Simulation summary

DFT (PBEsol) run on monoclinic Nb6C5 in C2/m, #12, [100] axis strained uniaxially by +1.2% finished: density of states within about 0.4 eV of the Fermi level = 0.351 states/eV per atom